Within Boltzmann equation in r²SCAN+U, TaV3O6 (space group R3) (temperature: 300) is found to have a mean width of the phonons, as a share of their frequency, at 300 K by the Boltzmann equation in r2SCAN+U of 1.13 % and a share of the lattice thermal conductivity that is tunnelling between modes at 300 K by the Boltzmann equation in r2SCAN+U of 1.46 %.

Within Boltzmann equation in r²SCAN+U, InMo(BO3)2 (space group R-3) (temperature: 300) is found to have a mean width of the phonons, as a share of their frequency, at 300 K by the Boltzmann equation in r2SCAN+U of 0.78 % and a share of the lattice thermal conductivity that is tunnelling between modes at 300 K by the Boltzmann equation in r2SCAN+U of 1.04 %.

Ni2SiO4 (space group Fd-3m) (temperature: 300) was studied in Boltzmann equation in r²SCAN+U, where its mean width of the phonons, as a share of their frequency, at 300 K by the Boltzmann equation in r2SCAN+U equals 0.98 % and its share of the lattice thermal conductivity that is tunnelling between modes at 300 K by the Boltzmann equation in r2SCAN+U equals 1.62 %.

CuTcO4 (space group P3121) (temperature: 300) was studied in Boltzmann equation in r²SCAN+U, where its mean width of the phonons, as a share of their frequency, at 300 K by the Boltzmann equation in r2SCAN+U equals 39.3 %.

Within Boltzmann equation in r²SCAN+U, Ni2MnO4 (space group Cmmm) (temperature: 300) is found to have a mean width of the phonons, as a share of their frequency, at 300 K by the Boltzmann equation in r2SCAN+U of 1.41 % and a share of the lattice thermal conductivity that is tunnelling between modes at 300 K by the Boltzmann equation in r2SCAN+U of 1.51 %.

Within Boltzmann equation in r²SCAN+U, NiCr2O7 (space group P21) (temperature: 300) is found to have a mean width of the phonons, as a share of their frequency, at 300 K by the Boltzmann equation in r2SCAN+U of 3.19 % and a share of the lattice thermal conductivity that is tunnelling between modes at 300 K by the Boltzmann equation in r2SCAN+U of 19.61 %.

Within Boltzmann equation in r²SCAN+U, Cs7Cu7O12(O2)2 (space group P-1) is found to have a mean width of the phonons, as a share of their frequency, at 300 K by the Boltzmann equation in r2SCAN+U of 9.56 %.

Within Boltzmann equation in r²SCAN+U, Mg7NiO8 (space group P4/mmm) is found to have a mean width of the phonons, as a share of their frequency, at 300 K by the Boltzmann equation in r2SCAN+U of 0.80 %.

Within Boltzmann equation in r²SCAN+U, NiSn(BO3)2 (space group R-3) (temperature: 300) is found to have a mean width of the phonons, as a share of their frequency, at 300 K by the Boltzmann equation in r2SCAN+U of 0.86 % and a share of the lattice thermal conductivity that is tunnelling between modes at 300 K by the Boltzmann equation in r2SCAN+U of 1.26 %.

Within Boltzmann equation in r²SCAN+U+rVV10, TiV2Cl6 (space group P-31m) (temperature: 300, grain: 20) is found to have a mean width of the phonons, as a share of their frequency, at 300 K by the Boltzmann equation in r2SCAN+U of 0.96 % and a share of the lattice thermal conductivity that is tunnelling between modes at 300 K by the Boltzmann equation in r2SCAN+U of 2.07 %.

CsMo3O8 (space group P-3m1) (temperature: 300) was studied in Boltzmann equation in r²SCAN+U, where its mean width of the phonons, as a share of their frequency, at 300 K by the Boltzmann equation in r2SCAN+U equals 17.17 %.

Mg4VO5 (space group I4/mmm) (temperature: 300) was studied in Boltzmann equation in r²SCAN+U, where its mean width of the phonons, as a share of their frequency, at 300 K by the Boltzmann equation in r2SCAN+U equals 0.79 % and its share of the lattice thermal conductivity that is tunnelling between modes at 300 K by the Boltzmann equation in r2SCAN+U equals 1.55 %.

VBO4 (space group I-4) (temperature: 300, grain: 20) was studied in Boltzmann equation in r²SCAN+U, where its mean width of the phonons, as a share of their frequency, at 300 K by the Boltzmann equation in r2SCAN+U equals 9.97 %.

Within Boltzmann equation in r²SCAN+U, FeAuO2 (space group R-3m) (temperature: 300, grain: 50) is found to have a mean width of the phonons, as a share of their frequency, at 300 K by the Boltzmann equation in r2SCAN+U of 1.57 % and a share of the lattice thermal conductivity that is tunnelling between modes at 300 K by the Boltzmann equation in r2SCAN+U of 0.58 %.

Cu3PdO4 (space group Cmmm) (temperature: 300) was studied in Boltzmann equation in r²SCAN+U, where its mean width of the phonons, as a share of their frequency, at 300 K by the Boltzmann equation in r2SCAN+U equals 0.65 % and its share of the lattice thermal conductivity that is tunnelling between modes at 300 K by the Boltzmann equation in r2SCAN+U equals 0.38 %.

Within Boltzmann equation in r²SCAN+U, Ni6PtO8 (space group Fm-3m) (temperature: 300) is found to have a mean width of the phonons, as a share of their frequency, at 300 K by the Boltzmann equation in r2SCAN+U of 1.89 % and a share of the lattice thermal conductivity that is tunnelling between modes at 300 K by the Boltzmann equation in r2SCAN+U of 2.40 %.